Calculated properties

A nearest-neighbor Nᵢ–Sn_Si pair in silicon-I (charge +1, Cs symmetry, local vibrational mode: the 3rd highest of 3, mostly of atoms other than the defect's N) was studied in r2SCAN meta-GGA (remark: the structure may be metastable in r2SCAN), where its share of the mode's kinetic energy (on a Si 1.76 Å from the defect's N) equals 0.35, its share of the mode's kinetic energy (on a Si 1.75 Å from the defect's N) equals 0.29, its share of the mode's kinetic energy (on a Si 1.71 Å from the defect's N) equals 0.15 and its share of the mode's kinetic energy (on the defect's N) equals 0.02.
A nearest-neighbor Cᵢ–Sc_Si pair in 4H-silicon carbide (4H polytype, charge -2, Cs symmetry, local vibrational mode: the 3rd highest of 3, in a phonon gap) was studied in r2SCAN meta-GGA, where its share of the mode's kinetic energy (on a Si 1.86 Å from the defect's C) equals 0.19, its share of the mode's kinetic energy (on the defect's C) equals 0.17, its share of the mode's kinetic energy (on a C 1.38 Å from the defect's C) equals 0.15, its share of the mode's kinetic energy (on a Sc 2.10 Å from the defect's C) equals 0.08 and its share of the mode's kinetic energy (on a nearby C) equals 0.06.
A nearest-neighbor C_Si–C_N pair in β-silicon nitride (P6₃/m, no. 176) (charge +2, C1 but nearly Cs symmetry, local vibrational mode: the 2nd highest of 3) was studied in r2SCAN meta-GGA, where its share of the mode's kinetic energy (on the defect's C with the shorter distance to its nearest N) equals 0.61, its share of the mode's kinetic energy (on an N 1.37 Å from the defect's C, the higher in share of 2 such) equals 0.16, its share of the mode's kinetic energy (on an N 1.37 Å from the defect's C, the lower in share of 2 such) equals 0.15 and its angle of the motion from the c axis (for the defect's C with the shorter distance to its nearest N) equals 0 degrees.